Simulation summary

non-crystalline InGaZnO4, Ga atom (with a share of the trapped electrons; neighbours O at 1.85, 1.86 and 1.93 Å; nearest metal In at 2.73 Å; 1.71 Å from the defect) at an O vacancy (charge 0; the missing O was bonded to 2 In and 1 Ga; nearest metals In at 1.4 Å, Ga at 1.7 Å, In at 2.2 Å, Ga at 3.7 Å and Ga at 3.7 Å) / LAK on r²SCAN geometries (remark: such values missed their lab check; a learned potential made the glass; the sign means little, as η is near 1) / ⁷¹Ga NMR quadrupolar coupling parameter C_Q -9.3 MHz / asymmetry parameter η of the electric field gradient tensor 1
non-crystalline Ga2O3, Ga atom (bonded to 4 O; 2.52 Å from the defect) at interstitial H (charge -1; as a hydroxyl; nearest metals Ga at 2.5 Å, Ga at 2.5 Å, Ga at 2.6 Å, Ga at 2.7 Å and Ga at 2.7 Å) / HSE06 on r²SCAN geometries (remark: such values missed their lab check; a learned potential made the glass; metals trap two of the electrons, and in HSE06 such forms are almost never as stable as charge +1; includes a lasting rearrangement of the glass; the sign means little, as η is near 1) / ⁷¹Ga NMR quadrupolar coupling parameter C_Q 21.1 MHz